Computed values

compound	system	theory	remark	lattice constant a [Å]	lattice constant c [Å]
layered hexagonal (held flat) GaN with La on 8.33% of the cation sites	clamped to the wurtzite phase's (0001) plane at -1% biaxial strain, one quasi-random Ga44La4N48 cell	DFT-r2SCAN	not checked against measurements	3.224	5.720
layered hexagonal (held flat) AlN with Sc on 16.7% of the cation sites	clamped to the wurtzite phase's (0001) plane at 0% biaxial strain, one quasi-random Al40Sc8N48 cell	DFT (LDA)	not checked against measurements	3.163	4.381